Simulation summary

Task: estimate the HSE06 result for YbSb2S4 (Pnma).
Answer: theoretical E_gap 0.00 eV

Q: What does r2SCAN give for SrYPt10 (Pmmm)?
A: The theoretical E_gap is 0.00 eV.

Task: estimate the HSE06 result for Rb2K2PdO4 (C2/m).
Answer: theoretical E_gap 1.40 eV

Q: What does HSE06 give for Ba2BiMgO6 (Fm-3m)?
A: The theoretical E_gap is 0.00 eV.

Task: estimate the HSE06 result for C12H12CdN4O5S (P-1).
Answer: theoretical E_gap 3.81 eV

Task: estimate the HSE06 result for RbK2GdNb2O8 (P-3m1).
Answer: theoretical E_gap 5.86 eV

Task: estimate the HSE06 result for monoclinic cesium bisulfate.
Answer: theoretical E_gap 7.34 eV

Q: What does HSE06 give for LiAgPdCl6 (P42nm)?
A: The theoretical E_gap is 1.11 eV.

Task: estimate the HSE06 result for C28H22Cl2N4O8Re2 (P-1).
Answer: theoretical E_gap 3.06 eV

Task: estimate the r2SCAN result for Ba4SnBi (I41/amd).
Answer: theoretical E_gap 0.00 eV

Task: estimate the r2SCAN+rVV10 result for C14H17NO3 (Cc).
Answer: theoretical E_gap 3.10 eV

Q: What does HSE06 give for Pd3RhO6 (Cmmm)?
A: The theoretical E_gap is 0.00 eV.